Computed values

## fluorinated alpha-Al2O3(0001), 15.3 F/nm², reaction Al* + F* + SiH4(g) → AlH* + SiH3F(g) at a top Al atom (originally bonded to 3 O and 3 F), in-plane supercell area: 1.37 nm2
r²SCAN+rVV10 results
remark: not checked against measurements
reaction energy of the ligand's uptake: 1.05 eV

## anatase TiO2 with 2 W for Ti and 1 Ti vacancy in 8 formula units, lowest arrangement found, stress-free, space group P2
r²SCAN+rVV10 results
remark: not checked against measurements
average bond length dav of W: 1.877 Å
min. W bond length: 1.754 Å
ECoN(W): 5.2
greatest distance of any W atom from its ideal site: 0.23 Å
average bond length dav of Ti: 1.936 Å
min. Ti bond length: 1.787 Å

## an interstitial N2 molecule in amorphous In-Ga-Zn oxide (In:Ga:Zn = 1:4:1), charge 0, as an N2 molecule, with N bonded to no metal, and N bonded to no metal
r²SCAN results
remark: a learned potential made the glass
N–N bond distance: 1.093 Å
wavenumber of the highest harmonic normal mode of the defect in a frozen host: 2414 1/cm
average Bader effective charge of the N in question: -0.03 e

## H3PO4-induced splitting of the Si–N bond in a water-solvated silicon nitride cluster (Si(NH2)3-NH2), plus 3 explicit H2O, etchant conc. 1 M, proceeding associatively
DLPNO-CCSD(T)/CBS//B3LYP-D4 plus ωB97M-V/SMD solvation results
remark: this method missed its lab check; the change with temperature is unreliable; ωB97M-V's Si-N barriers are far below those from measured etch rates
log10 of the Eyring rate constant per bond (s⁻¹) at 80 °C and 1 M etchant: 6.0
log10 of the Eyring rate constant per bond (s⁻¹) at 160 °C and 1 M etchant: 7.3